the reaction RuCl4* + SiH3* → RuCl3* + SiH3Cl* on Ru/Si-terminated CsCl-type RuSi(110) was studied in rev-vdW-DF2 (remark: the saddle is only one stage's, and another may be higher; DFT didn't follow the whole path), where its breaking Ru-Cl bond distance at the TS equals 3.33 Å, its Cl-Si bond length in the transition state (forming bond) equals 2.11 Å, its magnitude of the imaginary frequency at the transition state in the rigid-slab approximation equals 69 1/cm, its net Bader charge of the adsorbate at the transition state equals -0.83 e and its zero-point energy correction to the forward activation energy equals -0.02 eV. Within rev-vdW-DF2, the step in which adsorbed RuCl4 and adsorbed Al react to give adsorbed RuCl3 and adsorbed AlCl on Ru(0001) (remark: further bonds break past the saddle) is found to have a breaking Ru-Cl bond distance at the TS of 2.41 Å, a Cl-Al bond length in the transition state (forming bond) of 2.84 Å, a magnitude of the imaginary frequency at the transition state in the rigid-slab approximation of 82 1/cm, a net Bader charge of the adsorbate at the transition state of -0.17 e and a zero-point energy correction to the forward activation energy of -0.01 eV. the reaction Al(N(CH3)2)2* + RuCl2(CO)3* → Al(N(CH3)2)2Cl* + RuCl(CO)3* on Al-terminated RuAl(100) was studied in rev-vdW-DF2 (remark: close to its periodic image, so may depend on the cell's size; a lower path, on which other bonds change too, may exist), where its breaking Ru-Cl bond distance at the TS equals 2.63 Å, its Al-Cl bond length in the transition state (forming bond) equals 3.50 Å, its magnitude of the imaginary frequency at the transition state in the rigid-slab approximation equals 54 1/cm, its net Bader charge of the adsorbate at the transition state equals -1.77 e and its zero-point energy correction to the forward activation energy equals -0.01 eV.